Task: estimate the DD-PBE0 on HSE06 geometries result for the complex formed by calcium on the gallium site and scandium on the gallium site in wurtzite gallium nitride (charge +1, spin 1, about Cs symmetry, nucleus: Sc with 4 N at 2.02 to 2.08 Å, part of the defect, 4.84 Å from the atom with the most spin) (remark: transition-metal guests' couplings missed their lab check).
Answer: isotropic component of the ⁴⁵Sc hyperfine interaction -0.27 MHz and axial ⁴⁵Sc HFC parameter b (A∥ = A_iso + 2b) -0.10 MHz

Task: estimate the PBEsol on HSE06 geometries result for the complex formed by scandium on the magnesium site and hydrogen in an interstitial position in B1 magnesium oxide (charge +1, spin 1/2, about C3v symmetry, nucleus: Sc with 1 H at 1.93 Å and 6 O at 2.11 to 2.13 Å, part of the defect, 1.93 Å from the atom with the most spin) (remark: transition-metal guests' couplings missed their lab check; this charge is never the stable one).
Answer: isotropic component of the ⁴⁵Sc hyperfine interaction -10.5 MHz and axial ⁴⁵Sc HFC parameter b (A∥ = A_iso + 2b) 8.29 MHz